1. K2Zn(N3)N [C2/m]: r2SCAN+rVV10 theoretical band gap 1.6 eV